DFT results

We ran DFT (r2SCAN) on PbAl2O4 [Ama2] and found that its mean phonon frequency (Pb) is 80 cm-1, its mean phonon frequency (Al) is 480 cm-1 and its mean phonon frequency (O) is 462 cm-1.

We ran DFT (r2SCAN) on PdRb₂H₄ [P4₂/mnm] and found that its mean phonon frequency (Rb) is 67 cm-1, its mean phonon frequency (Pd) is 107 cm-1 and its mean phonon frequency (H) is 996 cm-1.

When Sc₄YLa₃O₁₂ [Pm] is calculated with DFT (r2SCAN), the mean phonon frequency (La) is 131 cm-1, the mean phonon frequency (Y) is 162 cm-1, the mean phonon frequency (Sc) is 299 cm-1 and the mean phonon frequency (O) is 383 cm-1.

When beta-Sr₂SiO₄ [P2₁/c] is calculated with DFT (r2SCAN), the mean phonon frequency (Sr) is 139 cm-1, the mean phonon frequency (Si) is 594 cm-1 and the mean phonon frequency (O) is 437 cm-1.

We ran DFT (r2SCAN) on Ca2MgWO6 [P21/c] and found that its mean phonon frequency (Ca) is 210 cm-1, its mean phonon frequency (Mg) is 335 cm-1, its mean phonon frequency (W) is 195 cm-1 and its mean phonon frequency (O) is 441 cm-1.

We ran r2SCAN+rVV10 on Cs3Nb2Cl9 [P63/mmc] and found that its mean phonon frequency is 151 cm-1, its Debye temperature of the mean phonon frequency is 290 K, its widest phonon gap is 42 cm-1, its zero point energy is 28.1 meV/atom and its isochoric specific heat at 298 K is 0.365 J/(g K).

When Y₆Sr₂BaO₁₂ [P6̄] is calculated with DFT (r2SCAN), the mean phonon frequency (Ba) is 86 cm-1, the mean phonon frequency (Sr) is 149 cm-1, the mean phonon frequency (Y) is 194 cm-1 and the mean phonon frequency (O) is 366 cm-1.

When Zn₄Ag₃F₁₂ [Im3̄] is calculated with DFT (r2SCAN), the mean phonon frequency (Ag) is 100 cm-1, the mean phonon frequency (Zn) is 185 cm-1 and the mean phonon frequency (F) is 249 cm-1.

We ran DFT (r2SCAN) on ZrCoP [Pnma] and found that its mean phonon frequency is 246 cm-1, its Debye temperature of the mean phonon frequency is 471 K, its widest phonon gap is 50 cm-1, its zero point energy is 45.7 meV/atom and its isochoric specific heat at 298 K is 0.364 J/(g K).

When Zn₄Gd₈Ba₅O₂₁ [I4/m] is calculated with DFT (r2SCAN), the mean phonon frequency (Ba) is 98 cm-1, the mean phonon frequency (Gd) is 145 cm-1, the mean phonon frequency (Zn) is 189 cm-1 and the mean phonon frequency (O) is 355 cm-1.

When In₅La₃O₁₂ [Ia3̄d] is calculated with DFT (r2SCAN), the mean phonon frequency (La) is 130 cm-1, the mean phonon frequency (In) is 171 cm-1 and the mean phonon frequency (O) is 392 cm-1.

We ran DFT (r2SCAN) on Sc₂Ba₃H₂O₅ [I4/mmm] and found that its mean phonon frequency (Ba) is 102 cm-1, its mean phonon frequency (Sc) is 298 cm-1, its mean phonon frequency (O) is 358 cm-1 and its mean phonon frequency (H) is 664 cm-1.